DFT results

When double perovskite Ba₂MgMoO₆ is calculated with r2SCAN, the B0 is 134 GPa.
We ran r2SCAN+U on CoPO₄ in Pnma, orthorhombic and found that its B0 is 64 GPa.